DFT results

Within r²SCAN+D3(BJ), a two-dimensional crystal of GeSbTe [Pnna] (1-layer) is found to have an average nearest-neighbor distance ⟨dNN⟩ of 2.604 Å, a thickness between the outermost atoms of 3.660 Å, an a of 5.479 Å and a unit-cell edge length b of 11.13 Å.
Within DFT-PBEsol, Na6OTe2 [P-3m1] is found to have a cell volume per atom of 23 Å^3/atom.